According to PET-OMat-S (machine-learned potential), the (11-20) surface of Ga2TeSe [R-3m] (5.9 Å film) has an E_surf of 0.25 J/m². According to PBEsol, the orthorhombic Ni2GeSi(010) surface [No. 31] (5.2 Å film) has a nearest-neighbor distance averaged over all atoms of 2.319 angstrom, an extent of the slab's atomic coordinates along the surface normal of 4.451 angstrom and a minimum interatomic distance of 2.265 angstrom. According to PBEsol, the Zn_In defect (next to 4 As) in orthorhombic GaIn2PAs2 [No. 44] (1 in 10) (remark: doubtful: it includes the strain energy of another functional's geometry) has a substitutional energy of 0.51 eV. At the LAK level, Si3C [P-4m2] shows a DOS within ~0.4 eV of EF of 0.057 states/eV per atom. According to HSE06@PBE, the tetragonal ZnMgO2(110) surface [No. 123] (8.5 Å film) has an electron affinity (EA) of 2.88 eV. At the PBE level, the ST12 Ge(001) surface (7.2 Å film, hydrogen-capped) shows an electron affinity (EA) of 3.75 eV. At the PBEsol level, the monoclinic NiPtTi2Si2(010) surface [No. 11] (5.6 Å film) shows a WF of 4.58 eV. According to LDA, orthorhombic NiCoSi2 [No. 25] has a DOS within ~0.2 eV of EF of 0.405 states/eV per atom, an average Fermi velocity of 3.648 10⁵ m/s, an electron spin polarization in an energy window around EF of -19.71 % and a max. atomic spin moment ms of 0.281 μ_B. According to PW91, monoclinic In3AgNa2S6 [No. 12] (remark: doubtful: it includes the strain energy of another functional's geometry) has a formation energy referenced to the R-3m phases of NaInS2 and AgInS2 of -4.223 meV per atom. According to HSE06, the P_Se defect in a sheet of PtSn2S4Se2 (1 in 6) has an electron affinity (EA) of 5.46 eV. At the PBE level, the Sn_Al defect in wurtzite AlN [No. 186] (1 in 18) shows a total magnetic moment per cell of 0.926 μ_B and a max. atomic spin moment ms of 0.139 μ_B. According to PET-MAD-S 1.6 (machine-learned potential), the orthorhombic InSc2N3(001) surface [No. 71] (19.2 Å film) has an E_surf of 2.86 J/m².